Tb-doped antipolar orthorhombic Pbca Hf₀.₅Zr₀.₅O₂ with 18.8% Tb on the cation sites and 4.69% charge-compensating O vacancies on the O sites, stress-free, one quasi-random Hf13Zr13Tb6O61 cell
functional: r2SCAN+rVV10
remark: not checked against measurements; the polar phase is strongly distorted; a more distorted form of the stress-free polar phase is lower; the antipolar phase is strongly distorted; a more distorted form of the stress-free antipolar phase is lower
energy relative to the polar Pca21 phase: -18.2 meV per formula unit

ZrO₂ in the tetragonal P42/nmc phase with 12.5% lanthanum and 6.25% molybdenum substitution on the cation sublattice, stress-free, one quasi-random Zr26La4Mo2O64 cell
functional: DFT (r2SCAN)
remark: the same calculation in r2SCAN+rVV10 missed its lab check; the tetragonal cell is distorted, and is tetragonal only on average
energy relative to the polar Pca21 phase: -34.2 meV per formula unit

S-substituted tetragonal HfO₂ (P42/nmc) with S on 6.25% of the anion sites, stress-free, Hf32O60S4 cell
functional: DFT (r2SCAN)
remark: the same calculation in r2SCAN+rVV10 missed its lab check; the tetragonal cell is distorted, and is tetragonal only on average
energy relative to the polar Pca21 phase: 44.6 meV per formula unit

Sc/W co-substituted Hf₀.₅Zr₀.₅O₂ (monoclinic, P21/c) with cation fractions of 12.5% and 6.25%, respectively, stress-free, one quasi-random Hf13Zr13Sc4W2O64 cell
functional: r2SCAN+rVV10
remark: not checked against measurements
energy relative to the polar Pca21 phase: -46.6 meV per formula unit

HfO₂ in the tetragonal P42/nmc phase with 3.12% barium and 6.25% tantalum substitution on the cation sublattice, stress-free, one quasi-random Hf29Ta2BaO64 cell
functional: HSE06 on r2SCAN+rVV10 geometries
remark: the same calculation in r2SCAN+rVV10 missed its lab check; the tetragonal cell is distorted, and is tetragonal only on average
energy relative to the polar Pca21 phase: 41.4 meV per formula unit

monoclinic (P21/c) Hf0.5Zr0.5O2 with Mg on 3.12% of the cation sites and Ta on 6.25% of the cation sites, stress-free, one quasi-random Zr15Hf14Ta2MgO64 cell
functional: DFT (r2SCAN)
remark: not checked against measurements
energy relative to the polar Pca21 phase: -54.6 meV per formula unit

antipolar orthorhombic (Pbca) ZrO2 with Tm on 18.8% of the cation sites and compensating vacancies on 4.69% of the O sites, stress-free, one quasi-random Zr26Tm6O61 cell
functional: DFT (PBEsol)
remark: not checked against measurements; the polar phase is strongly distorted; a more distorted form of the stress-free antipolar phase is lower
energy relative to the polar Pca21 phase: 2.3 meV per formula unit

monoclinic (P21/c) ZrO2 with Tb on 18.8% of the cation sites and compensating vacancies on 4.69% of the O sites, stress-free, one quasi-random Zr26Tb6O61 cell
functional: DFT (PBEsol)
remark: not checked against measurements; the polar phase is strongly distorted; a more distorted form of the stress-free polar phase is lower
energy relative to the polar Pca21 phase: -20.7 meV per formula unit

vacancy-compensated Sc-doped Hf₀.₇₅Zr₀.₂₅O₂ (monoclinic, P21/c) with 12.5% Sc on cation sites and 3.12% vacancies on O sites, stress-free, one quasi-random Hf21Zr7Sc4O62 cell
functional: r2SCAN+rVV10
remark: not checked against measurements
energy relative to the polar Pca21 phase: -37.8 meV per formula unit

P21/c-phase Hf₀.₅Zr₀.₅O₂ with 6.25% of cation sites Al, 6.25% of cation sites Gd and 3.12% of O sites vacant to compensate charge, stress-free, one quasi-random Hf14Zr14Al2Gd2O62 cell
functional: DFT (PBEsol)
remark: not checked against measurements; a more distorted form of the stress-free monoclinic phase is lower
energy relative to the polar Pca21 phase: -38.9 meV per formula unit

monoclinic (P21/c) Hf0.5Zr0.5O2 with S on 6.25% of the anion sites, stress-free, one quasi-random Hf16Zr16O60S4 cell
functional: r2SCAN+rVV10
remark: not checked against measurements
energy relative to the polar Pca21 phase: -58.5 meV per formula unit

tetragonal (P42/nmc) Hf0.5Zr0.5O2 with Tm on 18.8% of the cation sites and compensating vacancies on 4.69% of the O sites, stress-free, one quasi-random Hf13Zr13Tm6O61 cell
functional: r2SCAN+rVV10
remark: this method missed its lab check; the polar phase is strongly distorted; nearer to cubic than to tetragonal
energy relative to the polar Pca21 phase: -51.1 meV per formula unit

tetragonal P42/nmc Hf₀.₅Zr₀.₅O₂ with K substituting 6.25% of the cation sites and charge-compensating vacancies on 4.69% of the O sites, stress-free, one quasi-random Hf15Zr15K2O61 cell
functional: DFT (PBEsol)
remark: the same calculation in r2SCAN+rVV10 missed its lab check; a more distorted form of the stress-free polar phase is lower; the tetragonal cell is distorted, and is tetragonal only on average
energy relative to the polar Pca21 phase: -53.3 meV per formula unit

antipolar orthorhombic (Pbca) Hf0.5Zr0.5O2 with Mg on 3.12% of the cation sites, compensating vacancies on 1.56% of the O sites and uncompensated vacancies on 1.56% of the O sites, stress-free, one quasi-random Zr16Hf15MgO62 cell
functional: DFT (LDA)
remark: not checked against measurements
energy relative to the polar Pca21 phase: -9.6 meV per formula unit

tetragonal (P42/nmc) ZrO2 with Y on 6.25% of the cation sites and H on 3.12% of the anion sites, stress-free, one quasi-random Zr30Y2O62H2 cell
functional: DFT (LDA)
remark: the same calculation in r2SCAN+rVV10 missed its lab check
energy relative to the polar Pca21 phase: -0.6 meV per formula unit

vacancy-compensated Al-doped Hf₀.₂₅Zr₀.₇₅O₂ (monoclinic, P21/c) with 12.5% Al on cation sites and 3.12% vacancies on O sites, stress-free, one quasi-random Zr21Hf7Al4O62 cell
functional: r2SCAN+rVV10
remark: not checked against measurements; a more distorted form of the stress-free polar phase is lower
energy relative to the polar Pca21 phase: -42.2 meV per formula unit

Mg/Nb co-substituted ZrO₂ (monoclinic, P21/c) with cation fractions of 3.12% and 6.25%, respectively, stress-free, one quasi-random Zr29Nb2MgO64 cell
functional: HSE06 on r2SCAN+rVV10 geometries
remark: not checked against measurements
energy relative to the polar Pca21 phase: -59.6 meV per formula unit

Sc/P-codoped HfO₂ in the antipolar Pbca phase, 6.25 cation% Sc and 6.25 cation% P, stress-free, one quasi-random Hf28Sc2P2O64 cell
functional: DFT (LDA)
remark: not checked against measurements
energy relative to the polar Pca21 phase: 13.7 meV per formula unit

monoclinic (P21/c) Hf0.5Zr0.5O2 with Pr on 6.25% of the cation sites and compensating vacancies on 1.56% of the O sites, stress-free, one quasi-random Hf15Zr15Pr2O63 cell
functional: DFT (PBEsol)
remark: not checked against measurements
energy relative to the polar Pca21 phase: -33.1 meV per formula unit

monoclinic (P21/c) Hf0.25Zr0.75O2 with Mg on 6.25% of the cation sites and compensating vacancies on 3.12% of the O sites, stress-free, one quasi-random Zr23Hf7Mg2O62 cell
functional: HSE06 on r2SCAN+rVV10 geometries
remark: not checked against measurements
energy relative to the polar Pca21 phase: -65.1 meV per formula unit

monoclinic (P21/c) Hf0.5Zr0.5O2 with Sc on 3.12% of the cation sites and F on 1.56% of the anion sites, stress-free, one quasi-random Zr16Hf15ScO63F cell
functional: HSE06 on r2SCAN+rVV10 geometries
remark: not checked against measurements
energy relative to the polar Pca21 phase: -64.8 meV per formula unit

vacancy-compensated Ho-doped ZrO₂ (monoclinic, P21/c) with 12.5% Ho on cation sites and 3.12% vacancies on O sites, stress-free, one quasi-random Zr28Ho4O62 cell
functional: HSE06 on r2SCAN+rVV10 geometries
remark: not checked against measurements; a more distorted form of the stress-free polar phase is lower
energy relative to the polar Pca21 phase: -53.5 meV per formula unit

antipolar orthorhombic (Pbca) Hf₀.₅Zr₀.₅O₂ with Sr on 3.12% of cation sites, compensating vacancies on 1.56% and uncompensated vacancies on 1.56% of O sites, stress-free, one quasi-random Zr16Hf15SrO62 cell
functional: DFT (PBEsol)
remark: not checked against measurements
energy relative to the polar Pca21 phase: -16.5 meV per formula unit

Al,Cl-codoped t-ZrO₂ (P42/nmc) with 6.25% Al on the cation sublattice and 3.12% Cl on the anion sublattice, stress-free, one quasi-random Zr30Al2O62Cl2 cell
functional: r2SCAN+rVV10
remark: this method missed its lab check
energy relative to the polar Pca21 phase: 1.9 meV per formula unit